First-principles data

Q: What does r2SCAN give for Pt at the Σ9 (221)[1-10] symmetric tilt grain boundary in bcc Mo (most stable site, one solute atom per 0.89 nm²)?
A: The shortest Pt-Mo distance from the solute is 2.57 Å, the atoms-in-molecules (AIM) charge of the Pt solute atom is -1.42 e and the V_Voronoi of the Pt solute is 16.3 Å^3.